First-principles data

We ran GGA-PBEsol on Cl2 Cs2 F4 S1 [I4/m] (in the Cs2SeF4Cl2 lattice) and found that its static dielectric constant is 13.6.
When La1 Li2 Sc1 Te4 [P2/m] is calculated with GGA-PBEsol (remark: doubtful), the static dielectric constant is 25.4.
We ran r2SCAN meta-GGA on Lu2O2Se [P-3m1] and found that its static dielectric constant is 13.6.
We ran GGA-PBEsol on Ge4 N8 Si1 Zr1 [R3m] and found that its static dielectric constant is 22.1.
We ran GGA-PBEsol on Al4 Ge1 O8 [C2/m] (-2% [100] uniaxial strain) and found that its static dielectric constant is 8.9.
When Cl1 O2 Rb1 [Cmcm] ((001) biaxial strain, ε = -1%) is calculated with r2SCAN meta-GGA, the static dielectric constant is 5.4.
When B2 O3 S3 Sn1 Zr1 [P1] is calculated with GGA-PBEsol, the static dielectric constant is 14.2.
When sodium orthovanadate [P-43m] is calculated with GGA-PBEsol, the static dielectric constant is 5.2.